Sn diffusion along the Σ9 (221)[1-10] STGB in fcc Rh by RPBE (remark: the same calculation in r2SCAN missed its lab check) → Sn_Rh–V_Rh pair migration barrier along [1-10] 1.41 eV, Sn_Rh–V_Rh pair migration barrier along [11-4] 1.70 eV, tin interstitial or interstitialcy migration barrier in the [1-10] direction 0.86 eV, tin interstitial or interstitialcy migration barrier in the [11-4] direction 1.32 eV